First-principles data

Crystal & System & Method & Remark & Result \\
\hline
amorphous ternary oxide containing indium and zinc in a mole ratio of 2 to 1 & O atom (bonded to 4 In; 2.79 Å from the defect) at an O vacancy holding one H (charge -1; as H on metal; the missing O was bonded to 3 In; nearest metals In at 1.8 Å, In at 2.1 Å, In at 2.7 Å, In at 3.5 Å and In at 3.6 Å) & LAK on r²SCAN geometries & such values missed their lab check; a learned potential made the glass; it may ionize in a larger cell; metals trap two of the electrons, and in HSE06 such forms are almost never as stable as charge +1 & quadrupole coupling C_Q of ¹⁷O -1.21 MHz \\
amorphous ternary oxide containing gallium and zinc in a mole ratio of 1 to 1 & O atom (bonded to 1 Ga and 2 Zn; 3.71 Å from the defect) at an O vacancy (charge +2; the missing O was bonded to 1 Ga and 2 Zn; nearest metals Zn at 2.5 Å, Zn at 2.5 Å, Ga at 2.8 Å, Ga at 3.1 Å and Ga at 3.4 Å) & HSE06 on r²SCAN geometries & such values missed their lab check; a learned potential made the glass; includes a lasting rearrangement of the glass & quadrupole coupling C_Q of ¹⁷O 4.52 MHz \\
amorphous ternary oxide containing indium and zinc in a mole ratio of 1 to 1 & O atom (bonded to 2 In and 2 Zn; 3.13 Å from the defect) at an O vacancy (charge 0; the missing O was bonded to 4 In; nearest metals In at 1.4 Å, In at 2.0 Å, In at 2.4 Å, In at 2.5 Å and Zn at 3.3 Å) & HSE06 on r²SCAN geometries & such values missed their lab check; a learned potential made the glass & quadrupole coupling C_Q of ¹⁷O 2.63 MHz \\
a-In–Ga–Zn–O with cation ratio In:Ga:Zn = 2:1:3 & O atom (bonded to 1 In, 1 Ga and 2 Zn; 2.72 Å from the defect) at an O vacancy (charge +2; the missing O was bonded to 3 In and 1 Zn; nearest metals In at 2.2 Å, Zn at 2.4 Å, In at 2.4 Å, In at 2.5 Å and Zn at 2.8 Å) & DFT-r2SCAN & such values missed their lab check; a learned potential made the glass; the sign means little, as η is near 1 & quadrupole coupling C_Q of ¹⁷O 2.84 MHz; field-gradient asymmetry η 0.98 \\
amorphous In-Ga oxide (In:Ga = 1:2) & O atom (bonded to 1 In and 2 Ga at 1.83 to 2.16 Å), defect-free, quenched sample 8 & LAK on r²SCAN geometries & such values missed their lab check; a learned potential made the glass & quadrupole coupling C_Q of ¹⁷O 4.84 MHz \\
amorphous ternary oxide containing gallium and zinc in a mole ratio of 5 to 1 & O atom (bonded to 3 Ga; 2.34 Å from the defect) at an O vacancy (charge +2; the missing O was bonded to 3 Ga; nearest metals Ga at 2.2 Å, Ga at 2.4 Å, Ga at 2.5 Å, Ga at 2.5 Å and Ga at 2.8 Å) & LAK on r²SCAN geometries & such values missed their lab check; a learned potential made the glass; includes a lasting rearrangement of the glass & quadrupole coupling C_Q of ¹⁷O 5.99 MHz \\
a-Ga$_2$O$_3$ & O atom (bonded to 3 Ga at 1.80 to 1.90 Å), quenched structure 5, no defects & r²SCAN with semicore states & such values missed their lab check; a learned potential made the glass & quadrupole coupling C_Q of ¹⁷O 4.11 MHz \\
a-In–Ga–Zn–O with cation ratio In:Ga:Zn = 3:2:1 & O atom (bonded to 2 In and 2 Ga; 3.92 Å from the defect) at interstitial H (charge -1; as a hydroxyl; nearest metals Ga at 2.4 Å, Ga at 2.5 Å, In at 2.6 Å, In at 2.9 Å and Ga at 3.3 Å) & HSE06 on r²SCAN geometries & such values missed their lab check; a learned potential made the glass; metals trap two of the electrons, and in HSE06 such forms are almost never as stable as charge +1 & quadrupole coupling C_Q of ¹⁷O 2.69 MHz \\